{"compound": "ordered PtSe0.25S1.75", "space_group": "P3m1", "method": "r²SCAN+D3(BJ)", "computed energy gap [eV]": 0.62}
{"compound": "WTe2", "system": "free-standing 2D crystal", "method": "GGA-PBE", "density of states within about 0.4 eV of the Fermi energy [states/eV per atom]": 0.216}
{"compound": "C15 HfZn2", "space_group": "Fd-3m", "system": "Sc substituting for Hf, 1 in 8", "method": "PW91", "density of states within about 0.4 eV of the Fermi energy [states/eV per atom]": 0.898}
{"compound": "omega-phase Ti", "system": "(0001) facet, 14.9 Å film", "method": "MEAM (force field)", "surface energy [J m⁻²]": 1.86, "measured": "Ti (phase not stated): mean surface energy 1.69 J/m² (solid-vapor, at the melting point)"}
{"compound": "NbTiO4", "space_group": "Cmmm", "system": "(100) facet, 9.9 Å film", "method": "GGA-PBE", "E_vac − E_F [eV]": 4.70}
{"compound": "AlTi2Si3", "space_group": "Amm2", "method": "PET-OMAD-S (machine-learned potential)", "formation energy from the elements [eV/atom]": -0.64}
{"compound": "GaSc2N3", "space_group": "Cmc2_1", "method": "PET-OMat-S (machine-learned potential)", "formation energy from the elements [eV/atom]": -1.31}
{"compound": "AgReO4", "space_group": "I41/a", "system": "(001) surface, 11.3 Å film", "method": "SCAN", "remark": "doubtful: it includes the strain energy of another functional's geometry", "surface energy [J m⁻²]": 0.31}
{"compound": "C", "space_group": "Fmmm", "system": "free-standing 2D crystal, 3 layers", "method": "HSE06 hybrid DFT", "computed energy gap [eV]": 0.00, "measured": "C (graphene): band gap 0.5 eV (monolayer, film, epitaxial layer periodically bonded to SiC substrate, grown at 1360 C; not free-standing graphene, angle-resolved photoemission)"}
{"compound": "NiFeB2", "space_group": "Pmn2_1", "system": "(100) facet, 9.2 Å film", "method": "r2SCAN meta-GGA", "remark": "doubtful", "density of states within about 0.2 eV of the Fermi energy [states/eV per atom]": 0.351}
{"compound": "Mo2Nb", "space_group": "Fmmm", "system": "(100) facet, 6.4 Å film", "method": "GGA-PBEsol", "remark": "doubtful: the cells may differ in a second way, such as a distortion that only some of them made, so their differences needn't come from the stated change", "density of states within about 0.2 eV of the Fermi energy [states/eV per atom]": 1.425}
{"compound": "ordered Hf0.5Ti0.5C", "space_group": "R-3m", "system": "neutral hydrogen at an interstitial site (H_i), 28-atom cell, from the pure elements", "method": "GGA-PBE", "E_f [eV]": 0.64}
{"compound": "BN", "space_group": "Fmm2", "system": "free-standing 2D crystal, 5 layers", "method": "optB88-vdW", "ionization energy [eV]": 5.98}
{"compound": "ordered Sc0.5Al0.5N", "space_group": "Cm", "method": "GGA-PBEsol", "mean separation ⟨d⟩ between aluminum and its 4 closest neighbors [Å]": 1.914, "mean separation ⟨d⟩ between scandium and its 4 closest neighbors [Å]": 2.113}
{"compound": "MoTiS4", "space_group": "P-6m2", "system": "chlorine on the sulfur site (Cl_S) (next to 3 Mo), 1 in 16", "method": "PBE+D3(BJ)", "energy of substitution [eV]": 0.62}
{"compound": "SnZrSr2O6", "space_group": "P4/mbm", "system": "(100) facet, 5.8 Å film", "method": "r2SCAN meta-GGA", "electron affinity χ [eV]": 2.31}